| compound | space group | functional | calculated band gap [eV] | experiment |
|---|---|---|---|---|
| barium zirconate | Imma | optPBE-vdW | 3.3 | BaZrO3 (cubic perovskite, Pm-3m): band gap 5.3 eV |
| Nb3TiCN2 | Immm | optB86b-vdW | 0.0 | - |